the rubidium cesium sulfide RbCsS (space group P4/nmm) was studied in HSE, where its average volume per atom equals 40 A^3/atom.